Calculated properties

Task: estimate the DFT (PBEsol) result for tetragonal Er-Zr-Co compound ErZrCo2 in P4/mmm (remark: doubtful).
Answer: density of states within about 0.2 eV of the Fermi level 2.064 states/eV per atom

Q: What does DFT (PBEsol) give for Zr2PdCu in P4/mmm (-1% uniaxial strain along [110])?
A: The computed band gap is 0.00 eV.

Q: What does HSE06+D3 give for ZrMo2O8 in P-3m1 (-1% uniaxial strain along [1-100])?
A: The lattice constant a is 5.825 Å, the lattice constant c is 6.119 Å, the density is 3.769 g/cm³, the mean distance to the nearest neighbour is 1.770 Å, the shortest distance from Zr to its first shell of neighbours is 2.069 Å and the longest distance from Zr to its first shell of neighbours is 2.073 Å.
Experiment gives unstrained ZrMo2O8 (monoclinic, C2/c) a density of 4.771 g/cm³ (powder, X-ray density, X-ray diffraction).

Task: estimate the DFT (PBEsol) result for Li2ScGaSe2Te2 in P1.
Answer: density 4.256 g/cm³, mean distance to the nearest neighbour 2.515 Å, lattice constant a 6.990 Å, lattice constant b 6.992 Å, lattice constant c 8.822 Å and mean distance from the Sc site to its 4 nearest neighbours 2.719 Å

Task: estimate the DFT (LDA) result for C2HgN2S2 in C2/m (remark: doubtful: it includes the strain energy of another functional's geometry).
Answer: formation energy 0.30 eV/atom
Experimentally, it has a formation enthalpy of 200.8 kJ/mol, or 0.2973 eV/atom (298.15 K).

Task: estimate the rSCAN result for orthorhombic cesium lead bromide (CsPbBr3) in Cmcm (remark: doubtful: it includes the strain energy of another functional's geometry).
Answer: formation energy -1.58 eV/atom

Q: What does OFR2 give for rock-salt GaAs?
A: The density of states within about 0.2 eV of the Fermi level is 0.542 states/eV per atom and the mean Fermi velocity is 9.163 10⁵ m/s.

Task: estimate the LDA (VWN) result for CrRuP in Pnma.
Answer: net magnetic moment 0.00 μB/atom

Q: What does DFT (LDA) give for monoclinic tin platinum oxide (SnPt2O6) in C2/m (remark: doubtful)?
A: The mean electron effective mass is 1.03 m_e.

Q: What does r2SCAN+rVV10 give for rhombohedral Sn4Te3SeH4I4 in R3m?
A: The volume is 27.0 Å³/atom.

Task: estimate the r2SCANh result for Ca2AlNbO6 in Fm-3m.
Answer: volume 11.2 Å³/atom

Task: estimate the SOGGA11 result for CoCrCl6 in R-3.
Answer: volume 24.2 Å³/atom

Q: What does PET-OMat-S (machine-learned potential) give for trigonal hafnium vanadium magnesium carbide (HfV3Mg2C2) in P3m1?
A: The formation energy is -0.28 eV/atom.

Task: estimate the BEEF-vdW result for orthorhombic Ni-Cu-Ru compound NiCu3Ru5 in Imm2.
Answer: computed band gap 0.00 eV

Task: estimate the DFT (r2SCAN) result for tetragonal HfSiSe in P4/nmm (+2% (100) biaxial strain) (remark: without LO-TO splitting).
Answer: highest zone-center phonon frequency 331 cm-1

Task: estimate the rev-vdW-DF2 result for rhombohedral gold aluminum selenide (AuAlSe2) in R-3m.
Answer: bulk modulus 62 GPa